With HSE06+D3, we obtain for Cs6Sb2Se7 (P21) a theoretical Eg^dir of 2.27 eV, a theoretical band gap including spin-orbit coupling of 2.18 eV, a crystal density of 4.43 g/cm³ and a formation energy with respect to competing phases of 19 meV/atom. With HSE06, we obtain for Bi₂MoO₉TiZn (C2, monoclinic) a theoretical Eg^dir of 3.28 eV and a theoretical band gap including spin-orbit coupling of 3.02 eV. Calculations on Mo₂O₉SbTb (C2/c, monoclinic) with HSE06 (remark: 4f levels left out) yield a theoretical Eg^dir of 4.27 eV. With r2SCAN, we obtain for barium lead hafnium oxide (Ba₂PbHfO₆) (R-3, rhombohedral) a theoretical Eg^dir of 2.85 eV.